| formula | case | theory | remark | ω$_{harm}$ (64-site cell, 1 k-point) [1/cm] |
|---|---|---|---|---|
| diamond cubic silicon | hydrogen–nitrogen defect pair (H$_{i}$–N$_{i}$), charge 0, C1 symmetry, local vibrational mode: the highest of 4, mainly a stretch of N-H | HSE06 at r2SCAN's lattice | the structure may be metastable in r2SCAN | 3444 |